Calculated properties

| Compound | System | Method | Remark | Mean length of the stretching bonds [Å] |
|---|---|---|---|---|
| H/Si(001)-(2×1) (fully covered apart from the reacting sites) | band of the antisymmetric Si-H stretch of SiH3 bonded to Ge (2 modes per cell) at the reacting site after the step SiH4(g) → SiH3* + H* (at the two atoms of one dimer (bare Ge and bare Ge)), computational cell 2.4 nm² in area | DFT (PBEsol) | the product may have lower forms | 1.499 |
| amorphous SiO₂ surface carrying 4.1 × 10¹⁴ OH/cm² | band of the C-H stretch of CH3 bonded to N (the lower in wavenumber of 2 such; 2 modes per cell) at the reacting site after the step O-H* + SiMe2(NMe2)2 → O-SiMe(NMe2)2* + CH4, computational cell 1.5 nm² in area | rev-vdW-DF2 | one small patch, and a learned potential made the glass; the product may have lower forms | 1.111 |